Simulation summary

The C_{As} defect (site 2 of 2) in In7P2As2Sb3 (Cm) (1-in-6 replacement) was studied in hybrid DFT (HSE06), where its calculated ε(lowest unoccupied) − ε(highest occupied) equals 0.000 eV.

Within DFT (PBEsol), In substituting for Ge (5-fold site) in Ba2MgAu4Ge3 (C222) (1 in 9) is found to have a density of states within about 0.4 eV of the Fermi energy of 0.448 states/eV per atom.

L12 TaCo3 (Pm-3m) was studied in rev-vdW-DF2, where its density of states within about 0.4 eV of the Fermi energy equals 1.092 states/eV per atom.

Within DFT (LDA), InAl5Sb5As (Pm) is found to have a calculated E_gap of 0.79 eV.